First-principles data

| formula | symmetry | functional | ΔE$_{mix}$ vs. P4/nmm LiSrAs and P4/nmm AgSrAs [meV per atom] |
|---|---|---|---|
| tetragonal LiAg$_3$Sr$_4$As$_4$ | No. 121 | HSE | -6.365 |